Computed values

With PBE, we obtain for LuSi2TaO8 (space group I-4) (-1.2% biaxial strain in the (001) plane) (remark: doubtful: the k-points may have missed a band edge, or a crossing of bands) an effective mass of electrons of 4.43 m₀.

With TPSS, we obtain for zinc-blende gallium(III) antimonide (+3% uniaxial strain along [111]) an atomic volume of 30.0 Å3/atom.

With PBEsol, we obtain for PtPdGeSi (space group Pmn21) an average DOS within approximately ±0.2 eV of the Fermi level of 0.234 states/eV per atom.

With LDA, we obtain for Re2MoO9 (space group P4/mmm) (+4.5% biaxial strain in the (110) plane) an atomic volume of 14.0 Å3/atom.

With EAM (force field), we obtain for TiW (space group Pm-3m) (+2.4% uniaxial strain along [111]) an E(ε) − E(0) of 8.822 meV atom⁻¹ and a uniaxial stress (tension positive) of 6.936 GPa.

With RPBE+D3, we obtain for ordered Ge0.25Si0.75O2 (space group Immm) (+2.25% biaxial strain in the (001) plane) an E(ε) − E(0) of 18.14 meV atom⁻¹ and an average in-plane stress (tensile positive) of 15.59 GPa.

With rVV10, we obtain for ordered GaTe0.25Se0.75 (space group P3m1) (+1.5% uniaxial strain along [11-20]) an average strain perpendicular to the loading direction of -0.375 %.

With PBE, we obtain for clinopyroxene magnesium metagermanate (space group C2/c) (on the lattice of MgSiO3) an effective mass of electrons of 0.39 m₀.

Calculations on BSbO4 (space group I-4) with PBEsol yield an atomic volume of 13.2 Å3/atom.

Calculations on TaWS3Se (space group P3m1) (-0.5% biaxial strain in the (0001) plane) with PBE+D3(BJ) yield a cell parameter a of 3.244 angstrom, a unit-cell edge length c of 12.19 angstrom, a calculated density of 8.073 g/cc, a ⟨dNN⟩ of 2.454 angstrom, a shortest center-to-vertex distance in the Se coordination polyhedron of 2.538 angstrom and a distance from selenium to the furthest atom in its first coordination sphere of 2.538 angstrom.

Calculations on ordered Rb0.5Li0.5CuTe (space group P-3m1) with PBE yield a hole conductivity effective mass (directional harmonic mean) of 0.235 m₀.

Calculations on ordered W0.5Mo0.5S1.5Se0.5 (space group P3m1) (at 2 GPa) with rev-vdW-DF2 yield an atomic volume of 17.9 Å3/atom.

Calculations on TeMoO6 (space group Amm2) (at 6 GPa) with PBEsol (remark: doubtful) yield an average DOS within approximately ±0.2 eV of the Fermi level of 0.065 states/eV per atom.

Calculations on In3ScAl2N6 (space group P31m) (-2.4% uniaxial strain along [11-20]) with AM05 yield a hole conductivity effective mass (directional harmonic mean) of 0.505 m₀, an E(ε) − E(0) of 4.027 meV atom⁻¹ and a uniaxial stress (tension positive) of -3.903 GPa.

With PET-OMat-S (machine-learned potential), we obtain for MnPtNi6 (space group Fm-3m) (+2.25% uniaxial strain along [001], other dimensions held) an E(ε) − E(0) of 4.797 meV atom⁻¹ and a uniaxial stress (tension positive) of 5.682 GPa.

With LDA, we obtain for ordered Cd0.5Zn0.5O (space group P3m1) (+2.25% biaxial strain in the (0001) plane, other dimensions held) an E(ε) − E(0) of 10.01 meV atom⁻¹ and an average in-plane stress (tensile positive) of 5.358 GPa.

Calculations on ordered NbWS2.5Se1.5 (space group P3m1) with rSCAN (remark: doubtful) yield an average DOS within approximately ±0.4 eV of the Fermi level of 0.356 states/eV per atom.

Calculations on TaW2 (space group Fmmm) (+1.5% biaxial strain in the (001) plane) with r2SCAN yield a lowest zone-centre optic mode frequency (negative when imaginary) of 125.2 cm⁻¹.

Calculations on In3AlAs4 (space group Cm) (+2.25% shear strain between [001] and [010]) with GW (G0W0@PBE) yield a calculated band-gap energy of 0.91 eV.

With PBEsol, we obtain for Ba2SnPbO6 (space group P4/mmm) (-3% biaxial strain in the (100) plane) a unit-cell edge length c of 8.158 angstrom, a calculated density of 8.133 g/cc, a ⟨dNN⟩ of 2.205 angstrom, a shortest center-to-vertex distance in the Ba coordination polyhedron of 2.857 angstrom, a distance from barium to the furthest atom in its first coordination sphere of 2.981 angstrom and a strain perpendicular to the (100) plane of 1.842 %.

Calculations on WMoTe4 (space group Pmmn) (-0.75% uniaxial strain along [001]) with rVV10 yield an E(ε) − E(0) of 0.514 meV atom⁻¹ and a uniaxial stress (tension positive) of -0.835 GPa.

Calculations on Mg2AuCu3 (space group R-3m) (-0.75% biaxial strain in the (0001) plane) with EAM (force field) yield an atomic volume of 16.0 Å3/atom.

Calculations on VPt2NiSi2 (space group Pmc21) with SevenNet-0 (machine-learned potential) (remark: without LO-TO splitting) yield a highest-frequency Γ mode without LO–TO splitting of 373 cm⁻¹.

Calculations on ordered Hf0.5Ti0.5MoC2 (space group C2/m) (-3% uniaxial strain along [010]) with r2SCAN yield an average DOS within approximately ±0.2 eV of the Fermi level of 0.257 states/eV per atom, an E(ε) − E(0) of 16.16 meV atom⁻¹ and a uniaxial stress (tension positive) of -16.47 GPa.